Computed values

Task: estimate the r2SCAN+rVV10 result for TaCoCu4 [F-43m, cubic] (lattice fixed to that of TaIrCu4) (remark: doubtful: the cells may be in different spin or electronic states, so their differences needn't come from the stated change).
Answer: DOS within ~0.2 eV of EF 0.580 states/eV per atom